Calculated properties

When Co7Ta in No. 225 is calculated with HSE06, the net magnetization is 1.45 μ_B/atom.

We ran optB86b-vdW+SOC on Al3PtTi2 in No. 194 and found that its net magnetization is 0.14 μ_B/atom.